DFT results

When BaNi₂Cd intermetallic (No. 51) is calculated with r²SCAN, the modulus of elasticity in shear is 26 GPa and the Young modulus is 65 GPa.